- RbMg4P3 [P4/mmm]: DFT (r2SCAN) hole eff. mass (directional harmonic avg.) 0.878 m_0
- AgCuIn₂SeS₃ [P1, triclinic]: DFT (r2SCAN) hole eff. mass (directional harmonic avg.) 0.258 m_0, highest Gamma-point phonon wavenumber of the calculated cell 310.7 1/cm, mixing enthalpy with respect to I4̄ AgCuIn₂Se₄ and I4̄ AgCuIn₂S₄ 1.886 meV per atom
- Cs₄Mg₂SnSi [Amm2, orthorhombic]: DFT (LDA) (remark: doubtful: the gap is so narrow that the bands may be inverted) hole eff. mass (directional harmonic avg.) 0.681 m_0
- Cs2RbKCl4 [P2/m]: PBEsol+D3(BJ) (remark: doubtful) hole eff. mass (directional harmonic avg.) 1.647 m_0
- CsCd₂BO₃Cl₂ [R32, rhombohedral]: MS1 hole eff. mass (directional harmonic avg.) 2.169 m_0
- Cs4OBrI [I4mm]: SCAN+rVV10 (remark: doubtful) hole eff. mass (directional harmonic avg.) 1.055 m_0
- Sr₂YScAg₂Se₆ [Cm, monoclinic]: DFT (r2SCAN) hole eff. mass (directional harmonic avg.) 0.410 m_0
- BaSrMgSb2 [Cmc21]: DFT-PBEsol hole eff. mass (directional harmonic avg.) 0.333 m_0, Voigt–Reuss–Hill shear modulus 19.37 GPa, Young's modulus (Voigt–Reuss–Hill average) 48.37 GPa, Hill-averaged Poisson ratio 0.249, longitudinal sound velocity v_l (polycrystalline) 3.498 km s⁻¹
- ordered Mg₀.₈Zn₀.₂Se [R3̄m, rhombohedral]: DFT (LDA) hole eff. mass (directional harmonic avg.) 0.558 m_0
- Mg₆S₂Te₃Se [P1, triclinic]: optB86b-vdW (remark: doubtful) hole eff. mass (directional harmonic avg.) 0.692 m_0
- VNO [I4₁md, tetragonal]: DFT (r2SCAN) hole eff. mass (directional harmonic avg.) 0.416 m_0
- Be₃ZnS₃Se [P3m1, trigonal]: DFT-PBEsol hole eff. mass (directional harmonic avg.) 0.524 m_0, Voigt–Reuss–Hill shear modulus 50.84 GPa, Young's modulus (Voigt–Reuss–Hill average) 127.5 GPa, stiffness matrix element C11 155.0 GPa, stiffness matrix element C12 54.04 GPa
- Cs₂VOF₅ [I4mm, tetragonal]: DFT (r2SCAN) (remark: doubtful) hole eff. mass (directional harmonic avg.) 7.071 m_0
- Zn₃SeTe₂ [P6₃mc, hexagonal]: DFT-PBEsol hole eff. mass (directional harmonic avg.) 0.209 m_0, Voigt–Reuss–Hill shear modulus 24.56 GPa, Young's modulus (Voigt–Reuss–Hill average) 63.93 GPa, stiffness matrix element C11 88.10 GPa, stiffness matrix element C12 39.72 GPa
- AgCuScAlS₄ [I4̄, tetragonal]: AM05+U hole eff. mass (directional harmonic avg.) 1.087 m_0
- Sc₂GaAl₂N₅ [R3m, rhombohedral]: DFT-PBEsol hole eff. mass (directional harmonic avg.) 0.627 m_0, Voigt–Reuss–Hill shear modulus 153.3 GPa, Young's modulus (Voigt–Reuss–Hill average) 376.7 GPa, stiffness matrix element C11 468.1 GPa, stiffness matrix element C12 131.0 GPa